Calculations on a 2D form of ordered SnS0.5Se0.5 with DFT-PBEsol yield an ionization potential of 4.3 eV.
Calculations on a sheet of HfS2 (+0.75% uniaxial strain in its plane, at right angles to a shortest lattice vector) with DFT-PBEsol yield an ionization potential of 6.3 eV.
Calculations on a sheet of GeSb2SeTe3 (+3.6% uniaxial strain in its plane, at right angles to a shortest lattice vector) with PBE0@PBE (remark: doubtful) yield an ionization potential of 6.3 eV.
Calculations on a 2D form of WMoS2Te2 (+3% equibiaxial in-plane strain) with DFT-PBEsol yield an ionization potential of 5.2 eV.
Calculations on a 2D form of InS (indium(II) sulfide) (constrained to the InSe lattice) with DFT-PBEsol yield an ionization potential of 6.2 eV.
With DFT-PBE, we obtain for a sheet of InGaSSe (remark: doubtful) an ionization potential of 5.9 eV.
Calculations on a 2D form of WMoS2Se2 with HSE06@PBE yield an ionization potential of 5.6 eV.
Calculations on a 2D form of MgO (magnesia) with DFT-PBE yield an ionization potential of 4.8 eV.
With DFT-HSE06, we obtain for a sheet of WSeTe (remark: doubtful) an ionization potential of 5.7 eV.
Calculations on a sheet of Zr3TiS8 with DFT-HSE06 yield an ionization potential of 6.9 eV.
Calculations on a 2D form of SnSO4 (tin(II) sulfate) with HSE06@PBE yield an ionization potential of 8.8 eV.
Calculations on a 2D form of SnHgSe2 with SCAN (remark: doubtful) yield an ionization potential of 5.8 eV.
With DFT-r2SCAN, we obtain for a sheet of Ge5SnO6 (remark: doubtful) an ionization potential of 5.7 eV.
Calculations on a 2D form of ordered Hf0.6Zr0.4S2 with DFT-PBEsol yield an ionization potential of 6.3 eV.
Calculations on a sheet of PbSnCl4 (+2% uniaxial strain along a shortest lattice vector) with DFT-PBEsol yield an ionization potential of 6.6 eV.
Calculations on a sheet of SnSe2 with DFT-r2SCAN yield an ionization potential of 6.4 eV.
Calculations on a 2D form of GeS (germanium(II) sulfide) with DFT-PBE (remark: doubtful: it relaxed to a cell whose proportions differ from the given one's by over 8%) yield an ionization potential of 5.1 eV.
With vdW-DF, we obtain for a 2D form of CaCdCl4 an ionization potential of 8.1 eV.
With DFT-PBEsol, we obtain for a 2D form of BiPS3 an ionization potential of 5.6 eV.
With DFT-PBEsol, we obtain for a 2D form of WS2 (tungsten disulphide) (in-plane uniaxial ε = +0.5%, ⊥ shortest lattice translation) an ionization potential of 5.7 eV.
With DFT-PBEsol, we obtain for a sheet of CdCoBr4 an ionization potential of 6.1 eV.
Calculations on a 2D form of AlBAs2 with DFT-PBE yield an ionization potential of 5.1 eV.
With vdW-DF-cx, we obtain for a sheet of MoSSe (remark: doubtful) an ionization potential of 5.4 eV.
With DFT-PBEsol, we obtain for a 2D form of TiBr2 (titanium(II) bromide) an ionization potential of 4.3 eV.
With PBEsol+U, we obtain for a sheet of SnGeRhVTe6 (remark: doubtful) an ionization potential of 4.9 eV.
Calculations on a 2D form of GeSe (germanium monoselenide) (constrained to the SnSe lattice) with rSCAN yield an ionization potential of 5.4 eV.
Calculations on a 2D form of Bi2Te2Se (+1.6% equibiaxial in-plane strain) with DFT-PBEsol yield an ionization potential of 5.5 eV.
With HSE06@PBE, we obtain for a 2D form of TlGaTe2 (thallium gallium ditelluride) (remark: doubtful) an ionization potential of 5.0 eV.
With HSEsol, we obtain for a 2D form of ordered W0.5Mo0.5Se2 (in-plane uniaxial ε = +1.5%, ⊥ shortest lattice translation) an ionization potential of 5.7 eV.
Calculations on a sheet of Sn4S5Se3 (+1% uniaxial strain in its plane, at right angles to a shortest lattice vector) with HSEsol (remark: doubtful) yield an ionization potential of 6.7 eV.
Calculations on a 2D form of ordered WS0.5Se1.5 (in-plane uniaxial ε = +3%, ⊥ shortest lattice translation, other dimensions kept constant) with HSE06@PBE (remark: doubtful) yield an ionization potential of 5.3 eV.
Calculations on a 2D form of WReS2Se2 with PW91 (remark: doubtful) yield an ionization potential of 4.2 eV.